SiCl4 adsorbed on Ni-terminated δ-Ni2Si(100) (axes b < a < c) precovered with 5.7 CO per nm² (1.05 nm² cell) was studied in r²SCAN+rVV10//rev-vdW-DF2 (remark: the same calculation in rev-vdW-DF2 missed its lab check on clean surfaces; it binds differently on the clean surface), where its ΔE_ads relative to the clean surface (positive = weaker adsorption) equals 0.55 eV.
Within rev-vdW-DF2//r²SCAN+rVV10, the reaction N-H* + Co(iPr-amd)2 → N-Co(iPr-amd)* + HiPr-amd (first ligand exchange; iPr-amd = N,N'-diisopropylacetamidinato) on β-Si3N4(0001) terminated with 6.0 NH2 and 6.0 NH groups per nm² (A = 1.50 nm² per surface cell) (remark: r2SCAN+rVV10 missed its lab check on barriers; a higher saddle may lie on the way; a structure isn't fully relaxed) is found to have an E_TS relative to separated reactants of -0.09 eV.
Y substituting for Al adjacent to Mg substituting for Al in corundum (Al2O3) (charge +1, spin 1, about C1 symmetry, nucleus: O with 4 Al at 1.88 to 2.05 Å, 2.44 Å from the atom with the most spin) was studied in HSE06, where its isotropic hyperfine parameter a for ¹⁷O equals -11.7 MHz, its anisotropic part b of the ¹⁷O hyperfine interaction (A∥ = a_iso + 2b) equals -14.9 MHz, its ¹⁷O quadrupolar coupling constant C_Q equals -1.34 MHz, its EFG asymmetry parameter η equals 0.72, its spin density integrated over the atom's Voronoi cell equals 0.171 electrons and its l = 0 projected spin population in the atom's PAW sphere equals 0.004 electrons.
Within optB86b-vdW on r²SCAN geometries, Re migration by the vacancy mechanism in Hf (P63/mmc) (on Hf's site, paired with a vacancy of Hf) (remark: not checked against measurements) is found to have a migration barrier within the (001) plane of 0.93 eV, an upper bound on the 3D migration barrier of 1.05 eV, an energy of the highest solute–vacancy exchange transition state above the lowest-energy solute–vacancy pair of 0.93 eV and a vacancy–solute binding energy, positive for attraction of 0.19 eV.
Within PBEsol, the band of the symmetric Ge-Si stretch of Si bonded to two Ge (one mode per cell) at the reacting site after the step SiH2* → Si* + H2(g) (bridging the two atoms of one dimer (Ge and Ge)) on otherwise H-covered Si(001)-2×1, with its top layer of Ge (2.4 nm² cell) (remark: not checked against measurements; the product may have lower forms) is found to have a per-cell infrared absorption intensity for light polarized normal to the surface of 0.6 km/mol.
a near-interfacial V_O defect (neighbor substitution: 2 Hf → 2 La) in the all-amorphous HfO2/SiO2 heterostructure (within non-crystalline HfO2, 2.7 Å from interface no. 1) was studied in HISS (remark: one site in one model; includes a wider rearrangement of the stack; a lower structure may be missing; a hybrid's energy for a metal is a doubtful reference; not checked against measurements), where its passivation reaction energy (negative if exothermic) exchanging atoms with double hcp La and hcp Hf (Fermi level at mid-gap of amorphous HfO2) equals -0.11 eV.
A Cl interstitial defect in intermetallic RuTi (Pm-3m, #221) (p(HCl) = p(H2) = 1 bar, assuming no compound formation) was studied in r²SCAN+rVV10 on rescaled r²SCAN geometries (remark: not checked against measurements), where its log₁₀ solubility of Cl (Cl/host atomic ratio) at 100 °C equals -86.2, its log₁₀ solubility of Cl (Cl/host atomic ratio) at 400 °C equals -50.1 and its log₁₀ solubility of Cl (Cl/host atomic ratio) at 800 °C equals -33.3.
Within PBEsol ΔSCF on r²SCAN+rVV10 geometries, a surface O atom (bonded to H and 2 Hf; 0.1 Å below the adsorbate-free surface's top heavy atom) beside reacted hexafluoroacetylacetone (enol) (split into C5HF6O2 (on Hf) and H (on O)) on (001) facet of monoclinic-phase HfO2, fluorinated to 7.6 bridging F per nm² (adsorbed at an areal density of 0.95/nm²) (remark: its lab check passed, but had no case like this; one of several forms of this termination; the surface is metastable, as it has a lower form; other products may be lower) is found to have an O 1s BE (vs. E_vac of the adsorbate-free surface, one-point calibration to experiment) of 538.32 eV and a ΔE_B(O 1s) relative to the substrate line of 1.80 eV.
Within rev-vdW-DF2//r²SCAN+rVV10, the reaction AsH* → As* + H* (decomposition of an adsorbed fragment; the group's H moves to a surface Si atom that is two bonds from its site) bridging the two atoms of one dimer (Si and Si) on otherwise clean Si0.5Ge0.5(001)-2×1, strained to the lattice of Si (−2.0%) (2.36 nm² cell) (remark: not checked against measurements; one random arrangement of the alloy) is found to have an energy change of the reaction of -0.07 eV.
Intact adsorbed HfCl4 on bare β-Ga2O3(010) (coverage 0.73 per nm²) was studied in r²SCAN on r²SCAN+rVV10 geometries (remark: the surface is metastable, as it has a lower form; at best metastable, as a reacted form is lower; a bond of the surface opens), where its change in vacuum level on adsorption (after minus before) equals 0.43 eV.
Within a mean-field microkinetic model on r²SCAN+rVV10//rev-vdW-DF2 (worse than guessing on published processes), sequential thermal exposure of Co/Si-terminated CoSi2(110) to the amidinate Co(Me-amd)2, then SiH4, then H2 for CoSi2 ALD (doses: 10 Pa for 2 s then 100 Pa for 10 s then 100 Pa for 10 s, with 5 s purges, Me-amd: N,N'-dimethylacetamidinate) (remark: this model missed its lab check; the model has no sink for the precursor's carbon, so any that stays limits growth; no sign that the precursor is stable; the precursor may be bound too weakly, as this method favours another spin) is found to have a high-temperature end of the ALD window for a scan from 50 to 400 °C of 400 °C.
Within RPBE//r²SCAN+rVV10, the etch step *ZrF4 + HCl(g) → *ZrF4-Cl + H (on 1 O), where Cl is shared with Zr (HCl splitting its H-Cl bond) on m-ZrO2(-111) with a fluorinated surface holding 18.0 F atoms per nm² (before the step the site Zr has bonds of 1.97, 1.99 and 2.24 (to O) and 2.02, 2.07, 2.16 and 2.36 Å (to F), 1.33 nm² slab cell) (remark: not checked against measurements; a lower path may exist; the saddle may be that of another motion; the surface is metastable, as it has a lower form) is found to have an activation barrier relative to the adsorbed reactants of 2.03 eV, a TS energy relative to isolated reactants of 2.25 eV and an effective barrier (largest energy rise from an earlier to a later state along the pathway) of 2.26 eV.
Within r2SCAN, an In atom (bonded to 5 O at 2.13 to 2.28 Å) in amorphous In-Zn oxide (In:Zn = 2:1) (defect-free, quenched sample 6) (remark: such values missed their lab check, which had only other elements; a learned potential made the glass) is found to have a nuclear quadrupole interaction constant C_Q(¹¹⁵In) of 111 MHz and an EFG asymmetry parameter η of 0.60.
Within r2SCAN, Zn substituting for Al adjacent to Ge substituting for Al in aluminum nitride (AlN) (defect charge of 0) (remark: such values missed their lab check) is found to have an initial-state N 1s core-level binding energy shift relative to the pristine crystal for an atom 3.4 Å from the defect center of -0.49 eV.
Within r2SCAN, Rh diffusion by exchange with a vacancy in titanium silicide (TiSi2) (Cmcm, #63) (substituting for Ti, with an Ti vacancy partner, cell setting a < c < b) is found to have a Bader charge on Rh at the saddle point of -1.47 e, a transition-state rhodium magnetic moment of 0 Bohr magnetons, a V_rel (saddle point) of 13.5 Å^3, a closest Rh-Si contact in the saddle-point configuration of 2.24 Å and a closest Rh-Ti contact in the saddle-point configuration of 2.89 Å.
Within r²SCAN+rVV10, Er-substituted polar orthorhombic Hf0.5Zr0.5O2 with Er on 6.25% of cation sites and 1.56% of the O sites vacant to compensate it (lattice-matched to the polar phase's (001) plane under -2% biaxial strain, own minimum-energy orientation, cation disorder from a single Hf15Zr15Er2O63 SQS) (remark: not checked against measurements) is found to have an energy relative to the polar o-phase (Pca2_1) film of -24.7 meV per formula unit.
Be on Sn's site in Zn2SnO4 (P4122) was studied in r2SCAN, where its unpaired electron number in the q = +2 state equals 0.0, its unpaired electron number in the q = +1 state equals 1, its unpaired electron number in the q = 0 state equals 0.0, its unpaired electron number in the q = -1 state equals 1 and its unpaired electron number in the q = -2 state equals 0.0.
Within r²SCAN+rVV10//rev-vdW-DF2, H scission step AlH2(N(CH3)2)* → AlH(N(CH3)2)* + H* on the Al/Ru termination of RuAl(110) (remark: the same calculation in rev-vdW-DF2 missed its lab check; the slab's lower magnetic state isn't used) is found to have a transition-state energy relative to the adsorbed reactant of 0.05 eV and a TS energy vs. gas-phase reactant of -4.27 eV.
N substituting for O adjacent to Al substituting for La in hexagonal La2O3 (minimum-energy configuration at every charge state) was studied in DD-r²SCAN (remark: its two charges lie on unlike sites or axes; not checked against measurements), where its (2+/4+) level relative to the valence band maximum equals 2.22 eV, its pressure dependence of the (+4/+2) level above E_V, d(E_T − E_V)/dP equals -30 meV/GPa and its rate of change with pressure of E_C − E_T for the (+4/+2) level equals 33 meV/GPa.
Within harmonic transition-state theory on r²SCAN+rVV10//rev-vdW-DF2, the reaction CH3CCH2* → CH3CCH* + H* on Ni/Si-terminated NiSi(010) (axes b < a < c) (remark: the same calculation in rev-vdW-DF2 missed its lab check on barriers) is found to have a base-10 logarithm of the forward reaction rate constant in s⁻¹ at 200 °C of 6.9, a base-10 logarithm of the forward reaction rate constant in s⁻¹ at 300 °C of 8.0, a base-10 logarithm of the forward reaction rate constant in s⁻¹ at 400 °C of 8.8 and a 300 °C reverse rate constant per site at unit coverages, log10(k/s⁻¹) of 4.6.
amorphous Sc2O3 with one added Co atom (q = +3, ensemble mean over amorphous models, lowest-energy site in each) was studied in r2SCAN (remark: this method missed its lab check; a learned potential made the glass), where its nearest-neighbor distance of Co equals 1.77 Å.
Within RPBE, N diffusion along the coincidence interface of Ir(111) with N-terminated WC-type TaN(0001) (periodic interface cell with 16:13 surface cells, 13.9° between the lattices, TaN strain 2.7% × 2.7%) (remark: the same calculation in r2SCAN missed its lab check; an idealized interface; some host atoms leave their sites in the lowest form) is found to have a relative energy of interstitial N, referenced to the most stable N state there of 0.00 eV.
The reaction Si(OiPr)2* + iPrOH(g) → Si(OiPr)3* + H* (on O) at a top Si atom (originally bonded to 4 O) on amorphous SiO2 (1.4 free OH per nm²) (surface area of 1.45 nm² per cell) was studied in HSE06-D3(BJ)//r²SCAN+rVV10 (remark: not checked against measurements; a state may be metastable; another Si also takes a fifth neighbour, which the equation doesn't show; one patch of a glass that a learned potential made; the site is in a strained three-membered ring; the surface is metastable, as it has a lower form), where its energy of reaction for ligand uptake equals -0.66 eV.
Within r²SCAN on r²SCAN+rVV10 geometries, the reaction Si-O + NH3 → Si-NH2 + H-O of one molecule with one Si-O bond in amorphous-phase Hf2Si2O5N2 (for a typical Si–O bond of 1.65 Å, with 2 O and 2 N neighbors on the attacked Si and 1 Si and 2 Hf on the leaving O, whose other bonds make angles of 85° and 133° with this bond) (remark: barely checked against measurements; a learned potential made the glass; other bonds change too; probably about 0.2 eV too low, to judge by coupled cluster on molecules; the search is unsure in glasses with a metal; the highest of 2 saddles; includes the molecule's move from another atom, where it may react more easily; a higher saddle may lie on the way) is found to have an E_a (from the molecule's lowest state next to the bond) of 1.99 eV.